Computed values

Formula, Symmetry, Case, Functional, Result
YPtBi, F-43m, -, HSE06, calculated band gap 0.0 eV
ReSSe, P63mc, at 1 GPa, rev-vdW-DF2, density of states within about 0.2 eV of the Fermi level 0.742 states/eV per atom
Al6 Cu3 Mn2 Re1, C2/m, +4.5% axial strain in the [001] direction, PBE, lattice constant a 12.06 Å; lattice constant b 4.020 Å; lattice constant c 7.961 Å; density 6.527 g/cm³; mean distance to the nearest neighbour 2.600 Å; shortest distance from Mn to its first shell of neighbours 2.585 Å
C2 Si1 Ti1, P6₃mc, "ε_biax = +3% in the (0001) plane, all other strains zero", LDA, mean electron mass 0.41 m_e
HfSnS2Se2, Pm, +2.4% biaxial strain in the (100) plane, PBE+D3(BJ), volume 24 Å³/atom
Ni1 Pt1 Si3, P3m1, -, SCAN, calculated band gap 0.0 eV
CaPd5, P6/mmm, on the lattice of CaCu5, CHGNet 0.3.0 (machine-learned potential), bulk modulus 311 GPa
Mg4Ir10CoNiB4, P4/m, -1.2% biaxial strain in the (001) plane, PBEsol, strain normal to the (001) plane 0.827 %
Cd1 Cl2, -, 2D form, PBEsol+D3(BJ), energy of formation -1.1 eV/atom
ordered PdGe₀.₅Si₀.₅, P2₁, (001) in-plane biaxial strain of -1.2%, LDA, density of states within about 0.2 eV of the Fermi level 0.283 states/eV per atom
ordered MgS₀.₅Se₀.₅, P-4m2, -, PET-OMAD-S+D3(BJ) (machine-learned potential), elastic constant C44 19.39 GPa; Poisson's ratio (Hill average) 0.389; longitudinal speed of sound in a polycrystal 5.061 km/s; transverse speed of sound in a polycrystal 2.161 km/s; elastic Debye temperature 253.8 K
TiSi2O6, C222, -, GLLB-SC, calculated band gap 7.0 eV